Computed values

Formula & Space group & System & Method & Theoretical energy gap [eV] \\
\hline
tetragonal WCo$_{2}$Zn & P4/mmm & -2.4% biaxial (001) strain at constant perpendicular cell length & HSE & 0.00 \\